Simulation summary

compound, symmetry, method, mean bond length at the Co site for 4-fold coordination [Å]
Tb2MnCo3Si4, "C222, No. 21", PBEsol, 2.251